Crystal & System & Method & Remark & Ru 3d5/2 core-electron binding energy (CEBE) from E$_{F}$ on a scale anchored to one measured line [eV] & Ru 3d5/2 binding energy shift relative to the substrate peak [eV] \\
\hline
clean Ru(0001) & surface Ru atom (bonded to 9 Ru, and to N of the adsorbate; level with the adsorbate-free surface's top heavy atom; one of 2 alike) beside the adsorbed product of the step NMe2* → MeN=CH2* + H* (earlier: NMe2 is adsorbed alone), adsorbed at an areal density of 0.99/nm² & PBEsol ΔSCF on r2SCAN+rVV10 geometries & its lab check passed, but had no case like this; the product may have lower forms & 279.84 & -0.15 \\